Calculated properties

Task: estimate the DFT-PBEsol result for the (100) surface of Cs2RuO2Cl4 [I4/mmm] (3.6 Å film).
Answer: EA 4.76 eV

Q: What does DFT-HSE06 give for VAu15Cu16 [I4/mmm]?
A: The near-Fermi-level density of states (DOS, window half-width ≈ 0.4 eV) is 0.235 states/eV per atom, the near-EF spin polarization is 1.75 % and the maximum spin magnetic moment on a single atom is 2.671 Bohr magnetons.